Calculated properties

- rhombohedral ordered Ge$_{0.375}$Si$_{0.625}$ [R3m, no. 160], uniaxial strain ∥ [0001]: +1.6%, transverse dimensions constant: Tersoff (force field) E$_{strain}$ 2.928 meV/atom, stress along the uniaxial loading direction (positive for tension) 2.772 GPa
- NaCdPO4 [I-4], -1.5% biaxial strain in the (100) plane: DFT (LDA) E$_{strain}$ 1.498 meV/atom, average in-plane stress (tensile positive) -1.113 GPa
- AlAsO4 [I-4], +3% biaxial strain in the (001) plane: CHGNet 0.3.0 (machine-learned potential) E$_{strain}$ 3.120 meV/atom, average in-plane stress (tensile positive) 1.006 GPa
- Al2CO [R-3m], +3% biaxial strain in the (11-20) plane, other dimensions held: DFT-PBEsol E$_{strain}$ 24.48 meV/atom, average in-plane stress (tensile positive) 12.14 GPa